{"formula": "LaMg₄Ge₂", "sg": "P4₂/mnm", "xc": "DFT-r2SCAN", "crystal density [g/cm^3]": 4.07, "formation energy with respect to competing phases [meV atom⁻¹]": 33, "atomisation energy per atom [eV atom⁻¹]": 3.10, "DOS at E_F [per eV per atom]": 0.29}
{"formula": "Bi₃InTe₆", "sg": "R3m", "xc": "r2SCAN+rVV10", "crystal density [g/cm^3]": 7.31, "formation energy with respect to competing phases [meV atom⁻¹]": 12, "atomisation energy per atom [eV atom⁻¹]": 2.80}
{"formula": "Rb₃PbF₆", "sg": "P2₁/c", "xc": "DFT-r2SCAN", "crystal density [g/cm^3]": 4.49, "formation energy with respect to competing phases [meV atom⁻¹]": 46, "atomisation energy per atom [eV atom⁻¹]": 3.72}
{"formula": "PrPa₂O₆", "sg": "Immm", "xc": "DFT-r2SCAN", "crystal density [g/cm^3]": 9.34, "formation energy with respect to competing phases [meV atom⁻¹]": 5, "DOS at E_F [per eV per atom]": 0.35}